- a free-standing (-111) film of 6 cation layers cut from monoclinic (P21/c) HfO2, with 2 H2O taken up on each face, doped with 1 La for Hf and 1 interstitial H per 44 Å² cell, dopants in the second cation layer: r²SCAN+rVV10 (remark: not checked against measurements) average ECN of La 6.8, average La bond length 2.345 Å, average q<sub>Bader</sub>(La) 2.15 e, min. La–H dist. 3.21 Å, mean change of the bond vectors well away from the dopants 0.01 Å